DFT results

According to GGA-PBEsol, a substitutional Mn impurity at the Ni site (Mn_{Ni}) (site 3 of 4) in rhombohedral Ca3Ni8In (R3m, #160) (4.17% Mn) has a lattice parameter a of 4.946 Å, a c lattice constant of 24.41 Å, an average distance from the dopant site to its 6 nearest neighbors of 2.462 Å and an atomic volume change ΔΩ/Ω0 of 0.792 %. According to r²SCAN, a substitutional Ti impurity at the Nb site (Ti_{Nb}) in tetragonal NbCoAl (I4mm, #107) (1 in 9) has an electronic DOS in a window of about ±0.4 eV centered on the Fermi energy of 0.641 states/eV per atom, a spin polarization ratio near the Fermi energy of -11.85 %, a total spin moment per cell of 11.4 μB and a highest spin moment of any atom of 1.269 μB. According to r²SCAN+rVV10, a monoclinic LaScNiS3(010) slab (P21/m, #11) (5.6 Å film) has a conduction band minimum below the vacuum level of 3.73 eV. According to r²SCAN+rVV10, a neutral Ru-site vacancy (V_{Ru}) in rhombohedral Ru3Te8 (R-3, #148) (33-atom cell, Ru-rich) has an energy of formation of 1.41 eV. At the r²SCAN level, a neutral N-site vacancy (V_{N}) in orthorhombic Ga4NAs3 (Amm2, #38) (32-atom cell, from the pure elements) shows an energy of formation of 1.36 eV. According to LAK, TiV4W (F-43m) has an electronic DOS in a window of about ±0.4 eV centered on the Fermi energy of 1.465 states/eV per atom. At the GGA-PBEsol level, a monoclinic Mg2La3In4(001) slab (C2/m, #12) (17.2 Å film) shows an electronic DOS in a window of about ±0.2 eV centered on the Fermi energy of 0.720 states/eV per atom. At the HSE level, an orthorhombic NaIn2I3(001) slab (Immm, #71) (14.3 Å film) shows a valence band maximum below the vacuum level of 5.35 eV. At the PBEsol+D3 level, a tetragonal In2Ga3Sb5(100) slab (I-4m2, #119) (6.7 Å film) (remark: doubtful: it includes the strain energy of another functional's geometry) shows a surface energy σ of 0.69 J/m2. At the vdW-DF-C09 level, a substitutional Hf impurity at the Ni site (Hf_{Ni}) in tetragonal nickel tantalate (P42/mnm, #136) (1 in 4) shows a total spin moment per cell of 4 μB and a highest spin moment of any atom of 1.262 μB. According to optPBE-vdW, a substitutional P impurity at the O site (P_{O}) (site 3 of 5) in orthorhombic barium titanate (C2221, #20) (1 in 18) (remark: doubtful: it includes the strain energy of another functional's geometry) has a ΔE_sub of 6.71 eV. At the PET-OMAD-S (machine-learned potential) level, a monoclinic CdZn4Se2Te3(010) slab (Cm, #8) (6.3 Å film) shows a surface energy σ of 0.34 J/m2. According to r²SCAN+rVV10, Fe2Ge8As3P5 (P1) has a median energy of optical excitations of 3.516 eV. At the MS1 level, Hf3Zr3Nb2N8 (C2/m) shows an electronic DOS in a window of about ±0.4 eV centered on the Fermi energy of 0.313 states/eV per atom. At the GGA-PBEsol level, Gd2Tl (P63/mmc) shows an electronic DOS in a window of about ±0.2 eV centered on the Fermi energy of 1.023 states/eV per atom, a spin polarization ratio near the Fermi energy of 34.82 % and a highest spin moment of any atom of 7.454 μB. According to r²SCAN+D3(BJ), monoclinic Ga3Al2NP4 (Cm, #8) has a theoretical E_gap of 1.22 eV. According to vdW-DF-C09, a monoclinic LaPd2Sn2(010) slab (C2/m, #12) (10.2 Å film) has a surface energy σ of 1.46 J/m2. According to SOGGA, a rhombohedral Zr4CuC2N(11-20) slab (R-3m, #166) (8.2 Å film) has an electronic DOS in a window of about ±0.2 eV centered on the Fermi energy of 0.469 states/eV per atom. According to HSEsol, a substitutional Bi impurity at the Se site (Bi_{Se}) in rhombohedral Ag3TeSe3Br (R3m, #160) (1 in 12) has a theoretical width of the largest electronic gap close to EF of 1.023 eV, a theoretical energy gap between occupied and unoccupied states of 1.023 eV, a total spin moment per cell of 1 μB and a highest spin moment of any atom of 0.340 μB. According to GGA-PBEsol, a neutral Al-on-Ti antisite in Ti2Al5 (P-1) (28-atom cell, Al-rich) has an energy of formation of -0.53 eV. At the PET-MAD-S 1.6 (machine-learned potential) level, a substitutional Mo impurity at the vanadium site (Mo_{V}) (site 3 of 3) in trigonal HfV3Al2C2 (P3m1, #156) (1 in 12) shows a ΔE_sub of 0.66 eV. At the MS0 level, a neutral Br-site vacancy (V_{Br}) (site 1 of 2) in rhombohedral Na2YTlBr6 (R3, #146) (40-atom cell) shows a total spin moment per cell of 1 μB and a highest spin moment of any atom of 0.145 μB. According to GGA-PBEsol, a substitutional Sc impurity at the Ta site (Sc_{Ta}) in LiNbO3-type lithium tantalate (1 in 14) has a total spin moment per cell of 2 μB and a highest spin moment of any atom of 0.356 μB. At the GGA-PBEsol level, a substitutional Ir impurity at the Fe site (Ir_{Fe}) (next to 8 Fe) in gupeiite (triiron silicide) (1 in 24) shows an electronic DOS in a window of about ±0.4 eV centered on the Fermi energy of 0.961 states/eV per atom, a spin polarization ratio near the Fermi energy of 17.05 %, a total spin moment per cell of 35.35 μB and a highest spin moment of any atom of 2.490 μB. According to GGA-PBEsol, a neutral Au-site vacancy (V_{Au}) (site 2 of 3) in trigonal Ni3Au3InSn5 (P3m1, #156) (36-atom cell) has an electronic DOS in a window of about ±0.4 eV centered on the Fermi energy of 0.464 states/eV per atom. At the vdW-DF3-opt1 level, a substitutional Ag impurity at the Pd site (Ag_{Pd}) (site 1 of 5) in tetragonal Pd12CuIn3 (P4/mmm, #123) (1 in 24) shows an electronic DOS in a window of about ±0.4 eV centered on the Fermi energy of 0.758 states/eV per atom. According to TM, the (100) surface of Y3Ir (Pnma) (3.6 Å film) has an electronic DOS in a window of about ±0.2 eV centered on the Fermi energy of 1.479 states/eV per atom. At the r²SCAN level, a tetragonal NiAu4(100) slab (I4/m, #87) (9.5 Å film) shows a surface energy σ of 1.34 J/m2. At the r²SCAN level, a substitutional Ni impurity at the Zn site (Ni_{Zn}) (next to 4 Ge and 8 Pt) in tetragonal MgPt4Zn2Ge (P4/mmm, #123) (25% Ni) shows a lattice parameter a of 4.023 Å, a c lattice constant of 7.195 Å, an average distance from the dopant site to its 12 nearest neighbors of 2.708 Å and an atomic volume change ΔΩ/Ω0 of -1.237 %. According to GGA-PBEsol, a monoclinic Hf2Te3(100) slab (P21/m, #11) (13.9 Å film) has a work function φ of 4.26 eV. At the GGA-PBEsol level, monoclinic CaRuZn (C2/m, #12) shows an electronic DOS in a window of about ±0.4 eV centered on the Fermi energy of 0.616 states/eV per atom. At the GGA-PBEsol level, P substituting for S (site 1 of 7) in Mg2Zn6S7Se (Pm) (1 in 14) shows a ΔE_sub of 2.41 eV.